We ran DD-PBE0 on HSE06 geometries on Sc on Al's site next to Zr on Al's site in wurtzite AlN (P63mc) (charge -1, spin 1, about Cs symmetry, nucleus: N with 2 Al at 1.80 Å, 1 Zr at 2.09 Å and 1 Sc at 2.12 Å, 2.09 Å from the atom with the most spin) (remark: the sign means little, as η is near 1) and found that its ¹⁴N nuclear quadrupole coupling constant is -0.66 MHz.